Formula & Functional & Remark & Formation energy (against BH3(g), NH3(g) and H2(g)) [eV] \\
\hline
BN adsorbed on Si-terminated IrSi(011) (axes b < a < c) & rev-vdW-DF2 & this method missed its lab check & -0.80 \\